Simulation summary

alpha-Al2O3, substitutional Bi on the Al site, charge +1, spin 1/2, about C3 symmetry, nucleus: Bi with 6 O at 2.08 to 2.22 Å, part of the defect and with the most spin by hybrid DFT (HSE06) (remark: the isotropic part lacks core polarization) -> isotropic hyperfine constant a_iso of bismuth-209 30483 MHz, anisotropic ²⁰⁹Bi hyperfine constant b (A∥ = a + 2b) 39.0 MHz
monoclinic hafnia [P2_1/c], Bi_Hf defect, charge 0, spin 1/2, about C1 symmetry, nucleus: Bi with 7 O at 2.12 to 2.41 Å, part of the defect and with the most spin by r2SCAN on HSE06 geometries (remark: this charge is never the stable one; the isotropic part lacks core polarization) -> isotropic hyperfine constant a_iso of bismuth-209 29143 MHz, anisotropic ²⁰⁹Bi hyperfine constant b (A∥ = a + 2b) 24.7 MHz
sinoite (disilicon dinitride oxide), Bi_Si defect, charge -2, spin 1/2, about C1 symmetry, nucleus: Bi with 1 O at 2.08 Å and 1 N at 2.24 Å, part of the defect and with the most spin by hybrid DFT (HSE06) (remark: this charge is never the stable one; the isotropic part lacks core polarization) -> isotropic hyperfine constant a_iso of bismuth-209 -1491 MHz, anisotropic ²⁰⁹Bi hyperfine constant b (A∥ = a + 2b) 792 MHz
silicon, Vac_Si–Bi_Si complex, charge 0, spin 1/2, about Cs symmetry, nucleus: Bi with 3 Si at 2.71 Å, part of the defect, 3.35 Å from the atom with the most spin by PBEsol on HSE06 geometries (remark: the ground state is unsure; may be spin-contaminated; the isotropic part lacks core polarization) -> isotropic hyperfine constant a_iso of bismuth-209 383 MHz, anisotropic ²⁰⁹Bi hyperfine constant b (A∥ = a + 2b) 7.79 MHz